Computed values

DFT-r2SCAN run on YLaON (space group R3m) finished: phonon-limited resistivity at 300 K along the most conductive direction (r2SCAN) = 31.63 uOhm cm, r2SCAN electrical resistivity anisotropy ratio (max/min) = 1.5, r2SCAN electron-phonon resistivity at 77 K in the Ziman approximation = 4.49 uOhm cm, phonon-limited (1/ρ)(dρ/dT) at T = 300 K = 0.39 % per K, electron transport lifetime τ_tr at 300 K (Drude model, r2SCAN) = 6.0 fs, r2SCAN plasma frequency = 4.81 eV
DFT-r2SCAN run on BaSn (space group Cmcm) finished: phonon-limited resistivity at 300 K along the most conductive direction (r2SCAN) = 38.81 uOhm cm, r2SCAN electrical resistivity anisotropy ratio (max/min) = 7.85, resistivity due to phonon scattering at 77 K, calculated with Ziman's formula = 14.46 uOhm cm, phonon-limited (1/ρ)(dρ/dT) at T = 300 K from r2SCAN = 0.34 % per K, electron transport lifetime τ_tr at 300 K (Drude model, r2SCAN) = 26.8 fs, r2SCAN plasma frequency = 1.64 eV
DFT-r2SCAN run on Al4GaW (space group P6322) finished: phonon-limited resistivity at 300 K along the most conductive direction (r2SCAN) = 9.86 uOhm cm, r2SCAN electrical resistivity anisotropy ratio (max/min) = 1.59, r2SCAN electron-phonon resistivity at 77 K in the Ziman approximation = 1.31 uOhm cm, phonon-limited (1/ρ)(dρ/dT) at T = 300 K from r2SCAN = 0.389 % per K, electron transport lifetime τ_tr at 300 K (Drude model, r2SCAN) = 27.5 fs, r2SCAN plasma frequency = 3.97 eV
DFT-r2SCAN run on BePd2Li (space group Fm-3m) finished: phonon-limited resistivity at 300 K along the most conductive direction (r2SCAN) = 4.38 uOhm cm, r2SCAN electrical resistivity anisotropy ratio (max/min) = 1, r2SCAN electron-phonon resistivity at 77 K in the Ziman approximation = 0.51 uOhm cm, phonon-limited (1/ρ)(dρ/dT) at T = 300 K from r2SCAN = 0.41 % per K, electron transport lifetime τ_tr at 300 K (Drude model, r2SCAN) = 25.0 fs, r2SCAN plasma frequency = 6.68 eV
DFT-r2SCAN run on rock-salt ScAs (space group Fm-3m) finished: phonon-limited resistivity at 300 K along the most conductive direction (r2SCAN) = 18.04 uOhm cm
DFT-r2SCAN run on Zr2UC3 (space group Immm) finished: phonon-limited resistivity at 300 K along the most conductive direction (r2SCAN) = 11.35 uOhm cm, r2SCAN electrical resistivity anisotropy ratio (max/min) = 2.06, r2SCAN electron-phonon resistivity at 77 K in the Ziman approximation = 1.04 uOhm cm, phonon-limited (1/ρ)(dρ/dT) at T = 300 K from r2SCAN = 0.463 % per K, electron transport lifetime τ_tr at 300 K (Drude model, r2SCAN) = 20.1 fs, r2SCAN plasma frequency = 3.95 eV
DFT-r2SCAN run on Ga6NbZr (space group P4/mmm) finished: phonon-limited resistivity at 300 K along the most conductive direction (r2SCAN) = 15.37 uOhm cm, r2SCAN electrical resistivity anisotropy ratio (max/min) = 1.3, r2SCAN electron-phonon resistivity at 77 K in the Ziman approximation = 2.39 uOhm cm, phonon-limited (1/ρ)(dρ/dT) at T = 300 K from r2SCAN = 0.367 % per K, electron transport lifetime τ_tr at 300 K (Drude model, r2SCAN) = 25.3 fs, r2SCAN plasma frequency = 3.41 eV
DFT-r2SCAN run on CaAg3O4 (space group Pm-3n) finished: phonon-limited resistivity at 300 K along the most conductive direction (r2SCAN) = 57.79 uOhm cm